First-principles data

We ran RPBE-D3//r2SCAN+rVV10 on AlMe2(OiPr) adsorbed on fluorinated bixbyite In2O3(111), with 3.4 bridging F per nm² (coverage 0.56 per nm², reacted: split into AlC4H10O (on F, In and O) and CH3 (on O), 1 Al-C bond opened) (remark: not checked against measurements; electrons probably enter the slab's conduction band, so it's sensitive to the cell and method; counts from the monomer, though the vapour can be largely dimers; other products may be lower) and found that its reactive adsorption energy from the gas (negative if exothermic) is -2.99 eV.
We ran rev-vdW-DF2 on trimethylindium (TMIn) adsorbed on a bare Nb(110) slab (coverage 0.81 per nm², reacted: split into InCH3 (on Nb) and 2 × CH3 (on Nb), 2 In-C bonds opened) (remark: the same calculation in r2SCAN+rVV10 missed its lab check; other products may be lower) and found that its reactive adsorption energy from the gas (negative if exothermic) is -4.01 eV.
We ran rev-vdW-DF2//r2SCAN+rVV10 on O3 adsorbed on bare 4H-SiC(11-20) (coverage 0.93 per nm², reacted: split into 3 × O (on Si), 2 O-O bonds opened) (remark: the same calculation in r2SCAN+rVV10 missed its lab check; other products may be lower) and found that its reactive adsorption energy from the gas (negative if exothermic) is -9.63 eV.
We ran r2SCAN+rVV10 on ClF3 on clean hexagonal La2O3(0001) (coverage 0.83 per nm², reacted: split into FCl (on La) and 2 × F (on La), 2 Cl-F bonds opened) (remark: not checked against measurements; other products may be lower) and found that its reactive adsorption energy from the gas (negative if exothermic) is -4.46 eV.
When PH3 adsorbed on the clean IrO2(110) surface (coverage 0.83 per nm², reacted: split into PH2 (on Ir and O) and H (on Ir), 1 P-H bond opened) is calculated with r2SCAN+rVV10 (remark: this method missed its lab check; the thin slab distorts; other products may be lower), the reactive adsorption energy from the gas (negative if exothermic) is -2.83 eV.
We ran rev-vdW-DF2//r2SCAN+rVV10 on H2O2(ads) on bare β-phase Si3N4(0001) (coverage 0.67 per nm², reacted: split into 2 × OH (on Si), 1 O-O bond opened) (remark: not checked against measurements; the surface is metastable, as it has a lower form; other products may be lower) and found that its reactive adsorption energy from the gas (negative if exothermic) is -6.20 eV.
We ran r2SCAN+rVV10 on Hf(NMe2)4 adsorbed on hydroxylated monoclinic ZrO2(001), with 7.5 bridging OH per nm² (coverage 0.93 per nm², reacted: HfC8H26N4 (with H2 from the surface, on O)) (remark: not checked against measurements; other products may be lower) and found that its reactive adsorption energy from the gas (negative if exothermic) is -3.18 eV.
When F2 adsorbed on GaN(0001) with NH2 on 3/4 of the top Ga atoms and NH3 on the remaining 1/4 (coverage 0.95 per nm², reacted: split into F (unbound) and F (on Ga), 1 F-F bond opened) is calculated with HSE06-D3//r2SCAN+rVV10 (remark: not checked against measurements; the slab has an unscreened polarization field; other products may be lower), the reactive adsorption energy from the gas (negative if exothermic) is -5.34 eV.
We ran r2SCAN+rVV10 on SiH2(NEt2)2 adsorbed on bare β-Ga2O3(010) (coverage 0.49 per nm², reacted: split into SiC8H21N2 (on Ga and O) and H (on Ga), 1 Si-H bond opened) (remark: not checked against measurements; the surface is metastable, as it has a lower form; other products may be lower) and found that its reactive adsorption energy from the gas (negative if exothermic) is -3.89 eV.
When trisilylamine adsorbed on bare bixbyite Y2O3(111) (coverage 0.52 per nm², reacted: split into Si2NH6 (on Y) and SiH3 (on O), 1 Si-N bond opened) is calculated with ωB97M-V//r2SCAN+rVV10 (remark: not checked against measurements; other products may be lower), the reactive adsorption energy from the gas (negative if exothermic) is -2.87 eV.
We ran rev-vdW-DF2 on SiH2Cl2 adsorbed on the clean ZrN(100) surface (coverage 0.73 per nm², reacted: split into SiH2Cl (on Zr) and Cl (on Zr), 1 Si-Cl bond opened) (remark: the same calculation in r2SCAN+rVV10 missed its lab check; other products may be lower) and found that its reactive adsorption energy from the gas (negative if exothermic) is -2.81 eV.
We ran rev-vdW-DF2//r2SCAN+rVV10 on XeF2 adsorbed on bare wurtzite ZnO(10-10) (coverage 0.75 per nm², reacted: split into Xe (on Zn) and 2 × F (on Zn), 2 Xe-F bonds opened) (remark: not checked against measurements; other products may be lower) and found that its reactive adsorption energy from the gas (negative if exothermic) is -2.35 eV.
We ran r2SCAN+rVV10 on Hf(OiPr)4 adsorbed on Si0.5Ge0.5(100)-(2×1), with one H on each dimer atom (coverage 0.41 per nm², reacted: its Hf on 1 Ge, 1 of its O on 1 Si, inserted into a surface bond, and in the surface 1 Ge-Si bond opened) (remark: not checked against measurements; one random arrangement of the alloy; counts from the monomer, though the vapour can be largely dimers; other products may be lower) and found that its reactive adsorption energy from the gas (negative if exothermic) is -0.89 eV.
When HBr adsorbed on bare monoclinic WO3(001) (coverage 0.92 per nm², reacted: split into Br (on W) and H (on O), 1 Br-H bond opened) is calculated with ωB97M-V//r2SCAN+rVV10 (remark: not checked against measurements; other products may be lower), the reactive adsorption energy from the gas (negative if exothermic) is -0.47 eV.
We ran rev-vdW-DF2 on the ZnEt2/Ru(10-10) adsorption system with no coadsorbates (coverage 1.09 per nm², reacted: split into ZnC2H5 (on Ru) and C2H5 (on Ru), 1 Zn-C bond opened) (remark: the same calculation in r2SCAN+rVV10 missed its lab check; other products may be lower) and found that its reactive adsorption energy from the gas (negative if exothermic) is -3.07 eV.
We ran RPBE on Cl2 on unpassivated, bare Cu(100) (coverage 0.99 per nm², reacted: split into 2 × Cl (on Cu), 1 Cl-Cl bond opened) (remark: the same calculation in r2SCAN+rVV10 missed its lab check) and found that its reactive adsorption energy from the gas (negative if exothermic) is -3.57 eV.
We ran RPBE-D3//r2SCAN+rVV10 on F2 adsorbed on Si(111), with one Cl on each top Si atom (coverage 0.87 per nm², reacted: split into 2 × F (on Si), 1 F-F bond opened) (remark: not checked against measurements; other products may be lower) and found that its reactive adsorption energy from the gas (negative if exothermic) is -5.39 eV.
When TaCl5 on unpassivated, bare Ti(0001) (coverage 0.84 per nm², reacted: split into TaCl3 (on Ti) and 2 × Cl (on Ti), 2 Ta-Cl bonds opened) is calculated with r2SCAN+rVV10 (remark: this method missed its lab check; the slab's magnetism is unchecked; the slab's magnetism is probably much exaggerated; other products may be lower), the reactive adsorption energy from the gas (negative if exothermic) is -7.28 eV.
We ran r2SCAN+rVV10 on HBr adsorbed on bare amorphous HfO2 (coverage 0.84 per nm², reacted: split into Br (on Hf) and H (on O), 1 Br-H bond opened) (remark: not checked against measurements; one small patch, and a learned potential made the glass; other products may be lower) and found that its reactive adsorption energy from the gas (negative if exothermic) is -2.77 eV.
We ran rev-vdW-DF2//r2SCAN+rVV10 on XeF2 adsorbed on bare rutile TiO2(110) (coverage 0.87 per nm², reacted: split into Xe (on Ti) and 2 × F (on Ti), 2 Xe-F bonds opened) (remark: not checked against measurements; depends on the slab's thickness; other products may be lower) and found that its reactive adsorption energy from the gas (negative if exothermic) is -1.88 eV.
We ran r2SCAN+rVV10 on O3 adsorbed on the clean TaC(100) surface (coverage 0.78 per nm², reacted: split into O (on Ta) and O2 (on Ta), 1 O-O bond opened) (remark: this method missed its lab check; other products may be lower) and found that its reactive adsorption energy from the gas (negative if exothermic) is -8.08 eV.
When aniline adsorbed on zinc-blende ZnS(110), with one H2S for each top Zn, a third of them split into SH and H (coverage 0.82 per nm², reacted: its N on 1 Zn, H2S came loose from the slab, and in the surface 1 S-Zn bond opened) is calculated with RPBE-D3//r2SCAN+rVV10 (remark: not checked against measurements; other products may be lower), the reactive adsorption energy from the gas (negative if exothermic) is -0.78 eV.
We ran RPBE-D3//r2SCAN+rVV10 on SiHCl3 adsorption on OH- and H-covered Ge(100)-2×1, one OH and one H per dimer, all OH on the same side of the row (coverage 0.78 per nm², reacted: split into SiOHCl3 (with OH from the surface, unbound) and H (on Ge), 1 Si-H bond opened) (remark: not checked against measurements; other products may be lower) and found that its reactive adsorption energy from the gas (negative if exothermic) is -1.37 eV.
When TiN(111) with a full layer of F in place of the next N layer, with adsorbed O3 (coverage 1.08 per nm², reacted: split into O2 (on Ti) and O (on Ti), 1 O-O bond opened) is calculated with r2SCAN+rVV10 (remark: not checked against measurements; an idealized termination; other products may be lower), the reactive adsorption energy from the gas (negative if exothermic) is -7.81 eV.